1. Ge2BiSbTe5 (space group P1), P1 ordered phase, 56% dissimilar pairs: DFT-r2SCAN ΔE vs. Cm order -0.817 meV per atom